{"formula": "alpha′-AlH3", "xc": "r2SCAN", "energy cost of H2 loss [eV per molecule]": 0.17, "mass of H2 liberated in step 1 per unit mass of starting material [%]": 10.08}
{"formula": "potassium lithium aluminum hydride K2LiAlH6", "sg": "R-3m, no. 166", "case": "species: H2, start: crystal", "xc": "PBE", "energy cost of H2 loss [eV per molecule]": 0.77, "mass of H2 liberated in step 1 per unit mass of starting material [%]": 2.56}